- reduced-density amorphous InGaZnO4 (ρ = 5.53 g cm⁻³), Zn atom (bonded to 4 O; 3.35 Å from the defect) at an O vacancy (charge 0; the missing O was bonded to 3 In and 1 Ga; nearest metals In at 2.2 Å, Ga at 2.2 Å, In at 2.4 Å, In at 2.8 Å and In at 3.0 Å): r²SCAN (remark: not checked against measurements; a learned potential made the glass; with the core hole its sign may differ) Zn 1s binding energy shift in the initial-state approximation, relative to the Zn mean in the pristine film -0.04 eV, initial-state Zn 1s core-level shift (CLS) from the same atom's binding energy in the pristine structure 0.01 eV